Calculated properties

Al2Co3Mn [P4/mmm, #123] | DFT (r2SCAN) | density of states N(E) averaged over approximately EF ± 0.2 eV 0.443 states/eV per atom | spin polarization near the Fermi level 41.77 % | Voigt–Reuss–Hill shear modulus 123.2 GPa | modulus of elasticity (Hill average) 299.8 GPa | single-crystal elastic constant C11 285.7 GPa | single-crystal elastic constant C12 116.7 GPa
PdNi3 [C2/m], (010) surface, 6.4 Å film | DFT-PBEsol | density of states N(E) averaged over approximately EF ± 0.2 eV 1.732 states/eV per atom | spin polarization near the Fermi level -76.37 % | maximum atom-resolved spin moment 0.840 Bohr magnetons
Pd4SiP [I41/amd], (110) surface, 6.0 Å film | DFT (r2SCAN) (remark: doubtful) | density of states N(E) averaged over approximately EF ± 0.2 eV 0.462 states/eV per atom
Hf2Sb [I4/mmm] | HLE17 | density of states N(E) averaged over approximately EF ± 0.2 eV 0.876 states/eV per atom | Fermi-surface average of vF 3.042 10⁵ m/s
Ga2Rh2Sr [I4/mmm, #139], (100) facet, 8.6 Å film | SOGGA | density of states N(E) averaged over approximately EF ± 0.2 eV 0.458 states/eV per atom
TiNb2Mo [F-43m] | DFT-PBEsol | density of states N(E) averaged over approximately EF ± 0.2 eV 1.464 states/eV per atom | Fermi-surface average of vF 4.560 10⁵ m/s | Voigt–Reuss–Hill shear modulus 33.48 GPa | modulus of elasticity (Hill average) 94.72 GPa | single-crystal elastic constant C11 259.4 GPa | single-crystal elastic constant C12 147.4 GPa
Ag2Ti [P6/mmm, #191], (10-11) facet, 4.5 Å film | rev-vdW-DF2 | density of states N(E) averaged over approximately EF ± 0.2 eV 1.125 states/eV per atom
ZnTi6Te2 [P-62m, #189] | DFT-PBEsol | density of states N(E) averaged over approximately EF ± 0.2 eV 0.847 states/eV per atom | Voigt–Reuss–Hill shear modulus 52.03 GPa | modulus of elasticity (Hill average) 136.9 GPa | single-crystal elastic constant C11 204.9 GPa | single-crystal elastic constant C12 107.4 GPa | single-crystal elastic constant C13 83.00 GPa
Al2Ga2Eu [I4/mmm, #139] | DFT-PBEsol | density of states N(E) averaged over approximately EF ± 0.2 eV 0.454 states/eV per atom | spin polarization near the Fermi level 25.50 % | maximum atom-resolved spin moment 6.803 Bohr magnetons
Th2Al2C3 [Pnnm], (010) surface, 17.3 Å film | DFT-PBEsol | density of states N(E) averaged over approximately EF ± 0.2 eV 0.246 states/eV per atom
GaRhLa [P4/nmm, #129], (100) facet, 8.6 Å film | mBEEF | density of states N(E) averaged over approximately EF ± 0.2 eV 0.679 states/eV per atom
Ti6SnSb2 [P-62m], (10-10) surface, 12.4 Å film | hybrid DFT (HSE06) | density of states N(E) averaged over approximately EF ± 0.2 eV 0.572 states/eV per atom